[DFT (r2SCAN)] Y8Sb3PTe4 (R-3m, rhombohedral), V_Te⁰ (site 1 of 2), 32-atom cell: DOS near E_F (about ±0.4 eV) = 0.456 states/eV per atom
[vdW-DF-cx] Pt2YGe (Pnma, orthorhombic), In_Ge, 1 in 8: DOS near E_F (about ±0.4 eV) = 0.351 states/eV per atom
[DFT (r2SCAN)] Ti7ZrC4 (Pm, monoclinic), V_C⁰ (site 1 of 3), 36-atom cell: DOS near E_F (about ±0.4 eV) = 0.684 states/eV per atom
[OFR2] rock-salt ZrC (Fm-3m), Ga substituting for Zr, 1 in 16: DOS near E_F (about ±0.4 eV) = 0.232 states/eV per atom
[DFT (r2SCAN)] Sc3Te4 (Cmmm, orthorhombic), V_Te⁰ (4-fold site), 28-atom cell: DOS near E_F (about ±0.4 eV) = 0.538 states/eV per atom
[hybrid DFT (HSE06)] Ba2Au4AgZn3 (C222), Al substituting for Zn (4-fold site), 1 in 9: DOS near E_F (about ±0.4 eV) = 0.374 states/eV per atom
[DFT-PBEsol] NiNa2H4 (I4/mmm, tetragonal), Li_i⁰, 35-atom cell: DOS near E_F (about ±0.4 eV) = 0.165 states/eV per atom
[OFR2] YSi3 (I4/mmm, tetragonal), Hf_Y (site 1 of 2), 25% Hf: DOS near E_F (about ±0.4 eV) = 0.409 states/eV per atom
[AM05] Sc3AsSeS (Imm2, orthorhombic): DOS near E_F (about ±0.4 eV) = 0.471 states/eV per atom
[DFT (r2SCAN)] TiAl2 (I41/amd), Mg substituting for Ti, 5% Mg: DOS near E_F (about ±0.4 eV) = 0.415 states/eV per atom
[DFT (r2SCAN)] NbZrPb2O6 (R3m, rhombohedral), Cu_Pb (site 1 of 2), 1 in 8: DOS near E_F (about ±0.4 eV) = 0.328 states/eV per atom
[DFT (r2SCAN)] YIr4Ga6 (I-42m): DOS near E_F (about ±0.4 eV) = 0.509 states/eV per atom